* Zr_Si in Ti5Si3(0001) (Si/Ti-terminated, site depth 2.6 Å): rev-vdW-DF2 (remark: this method missed its lab check on pure metals) formation energy of substitutional Zr on the Si site (referenced to the elemental solids) 3.49 eV, energy of the impurity at this site relative to the same kind of site 5.1 Å deep (negative means more stable here) -0.33 eV